Computed values

Within PBEsol ΔSCF on r2SCAN+rVV10 geometries, a surface Hf atom (bonded to 5 O, and to Cl of the adsorbate; 0.9 Å below the adsorbate-free surface's top heavy atom; Hf-O 1.97 to 2.45 Å, Hf-adsorbate Cl 2.76 Å; one of 2 alike) beside reacted Si2Cl6 (split into Cl4Si2 (on O) and 2 × Cl (on Hf)) on bare (001) surface of monoclinic HfO2 (at a coverage of 0.95/nm²) (remark: its lab check passed, but had no case like this; the surface is metastable, as it has a lower form; other products may be lower; less sure for a transition metal in a compound) is found to have a binding energy offset of the hafnium 4f7/2 photoemission peak from the substrate's own peak of -0.27 eV.